Simulation summary

- SrAu2SnSeS3 (No. 1): r²SCAN (remark: doubtful: the cell and its end members may not have kept one structure) excess enthalpy over a mechanical mixture of I222 SrAu2SnSe4 and I222 SrAu2SnS4 0.984 meV atom⁻¹
- SrAu2SnSe2S2 (C2): r²SCANh (remark: doubtful: it includes the strain energy of another functional's geometry) excess enthalpy over a mechanical mixture of I222 SrAu2SnSe4 and I222 SrAu2SnS4 -1.241 meV atom⁻¹